Computed values

Calculations on a neutral aluminum-on-cobalt antisite defect (site 1 of 2) in orthorhombic Al6NiCo3Ru2 (space group Pmmm) (24-atom cell, from the pure elements) with MACE-MPA-0 (machine-learned potential) yield a formation energy of 1.16 eV. Calculations on a neutral tungsten-on-titanium antisite defect (6-fold site) in rhombohedral W2Ti2C3 (space group R3m) (28-atom cell, from the pure elements) with PET-OMat-S (machine-learned potential) yield a formation energy of 1.47 eV. Calculations on a neutral Pt-on-Cu antisite (site 2 of 3) in Pt3Cu5 (space group R-3m) (32-atom cell, Cu-rich) with r2SCAN yield a formation energy of 0.08 eV. Calculations on a neutral lanthanum vacancy in hexagonal PdPtLa2P2 (space group P-6m2) (24-atom cell, from the pure elements) with SG4 yield a formation energy of 4.87 eV. With LDA, we obtain for a neutral selenium-on-sulfur antisite defect (site 3 of 3) in hexagonal ordered W0.75Mo0.25S1.5Se0.5 (space group P-6m2) (36-atom cell, from the pure elements) (remark: doubtful: it includes the strain energy of another functional's geometry) a formation energy of 0.73 eV. With PBEsol, we obtain for a neutral copper vacancy in hexagonal Zn3Cu2Hf3 (space group P-62m) (24-atom cell, from the pure elements) a formation energy of 0.97 eV. With PBEsol, we obtain for a neutral iridium vacancy (site 2 of 2) in hexagonal RhIr6Mo (space group P-6m2) (24-atom cell, from the pure elements) a formation energy of 2.12 eV. With HSE06, we obtain for a neutral interstitial lithium atom in trigonal OsBaTeO6 (space group P312) (27-atom cell, from the pure elements) (remark: doubtful: it includes the strain energy of another functional's geometry) a formation energy of -1.37 eV. Calculations on a neutral palladium vacancy (12-fold site) in tetragonal Pd5CoAs (space group P4/mmm) (28-atom cell, from the pure elements) with r2SCAN yield a formation energy of 1.63 eV. Calculations on a neutral scandium vacancy (7-fold site) in monoclinic Cu2Sc3CsTe6 (space group C2/m) (36-atom cell, from the pure elements) with LDA (remark: doubtful: it includes the strain energy of another functional's geometry) yield a formation energy of 4.46 eV. With r2SCAN+rVV10, we obtain for a neutral tellurium vacancy (site 2 of 2) in triclinic ordered SnS1.5Te0.5 (space group P1) (24-atom cell, from the pure elements) (remark: doubtful: it includes the strain energy of another functional's geometry) a formation energy of 0.69 eV. With MACE-MPA-0 (machine-learned potential), we obtain for a neutral silicon vacancy in tetragonal Ni2MoSi2 (space group P4/mbm) (30-atom cell, from the pure elements) a formation energy of 1.45 eV.